## MnCo2Pt8 in C2/m
r2SCAN results
heat of formation: -0.2 eV/atom